r²SCAN+rVV10 gives a film of rhombohedral PdCoO2 (0001) on body-centered tetragonal In (101) a work of separation of 3.67 J/m2, a shortest interatomic distance across the interface of 2.51 Å and a work function difference (PdCoO2 minus In) of 0.425 eV.
r2SCAN gives Ir2Si (No. 62) a net magnetic moment μ of 0.00 Bohr magnetons per atom.